compound  space group  system  functional  remark  surface energy [J/m2]
Ti3GeN  Cmcm  (131) surface  r²SCAN  -  2.10
K2SeCl4  I4/mmm  (301) surface  r2SCAN+rVV10  -  0.24
ZrVIr  Amm2  (213) surface  r²SCAN  -  2.57
Au3NbTe4  P-43m  (211) surface  r2SCAN+rVV10  may be polar  0.61